1. NbTa4As2P3 [P63/mmc, #194]: r2SCAN ΔEf -0.9 eV atom⁻¹
2. TlBiF4 [P4/mmm]: r2SCAN ΔEf -2.4 eV atom⁻¹
3. Sn2Ir9Ca5B2 [P-6m2, #187]: r2SCAN ΔEf -0.6 eV atom⁻¹
4. ZnGa2GeN4 [I-42m]: r2SCANh ΔEf -0.5 eV atom⁻¹
5. Ac2K3Te4I [P21/m, #11]: r2SCAN+rVV10 ΔEf -1.7 eV atom⁻¹
6. LiLaB2O5 [C2221]: r2SCAN ΔEf -3.0 eV atom⁻¹
7. Ta3Ru2Rh [Pmma]: r2SCAN ΔEf -0.4 eV atom⁻¹
8. AlBi2S2Br5 [P-1, #2]: r2SCAN+D4 ΔEf -0.9 eV atom⁻¹